Calculated properties

Calculations on a surface Cu atom (bonded to H and 9 Cu, and to Al of the adsorbate; 0.1 Å above the adsorbate-free surface's top heavy atom; one of 2 alike) beside reacted AlH3(NEtMe2) (split into C4H13AlN (on Cu) and H (on Cu)) on uncovered (111) face of copper (coverage 1.14 per nm²) with r2SCAN on r2SCAN+rVV10 geometries (remark: other products may be lower) yield a ground-state QTAIM charge of Cu of -0.32 e and a Bader charge on core-ionised Cu, counting the hole's positive charge of 0.20 e.